Computed values

Compound	Symmetry	Functional	Result
hexagonal Cr4 Ge1 In1 N2	P-6m2	DFT (r2SCAN)	spectral reflectance R(λ) at 450 nm 50 %; spectral reflectance R(λ) at 550 nm 49 %; spectral reflectance R(λ) at 633 nm 51 %; spectral reflectance R(λ) at 650 nm 51 %
rhombohedral Hg1 I2 Sn1	R3m	r2SCAN + spin-orbit coupling	valence-band spin-splitting energy 0.00 meV; conduction band spin-splitting energy 0.00 meV
pseudobrookite-type ferrous dititanate	-	r2SCAN+U	electron effective mass m* 3.00 m0
orthorhombic Mo1 O8 V2	Cmm2	r2SCAN+rVV10	magnitude of C_Q(Mo) 6.89 MHz; highest NQR transition frequency for Mo 2.05 MHz
tetragonal Al1 La4	I4/m	DFT (r2SCAN)	La 5d orbital occupancy per atom 2.3; occupied La 5d band center relative to the Fermi level -1.09 eV; La 4f orbital occupancy per atom 0.1; occupied La 4f band center relative to the Fermi level -0.73 eV; Al 3p orbital occupancy per atom 2.0; occupied Al 3p band center relative to the Fermi level -1.38 eV
rhombohedral Mg2 S8 Sc1 Ti3	R-3m	DFT (r2SCAN)	average on-site plus induced spin moment μ_s per Ti 0.99 Bohr magnetons
eta-Mo4Co2C	-	DFT (r2SCAN)	local magnetic moment on Co 1.04 Bohr magnetons
hexagonal Ca1 Pt1 Y1	P-62m	DFT (r2SCAN)	plasma frequency ω_p 2.48 eV; r.m.s. Fermi speed 2.42 ×10⁵ m/s; ρ_0 × λ 20.8 ×10⁻¹⁶ Ω m²; smallest intraband plasma frequency 2.04 eV; maximum plasma frequency 3.17 eV; ρλ along the most favorable axis 12.7 ×10⁻¹⁶ Ω m²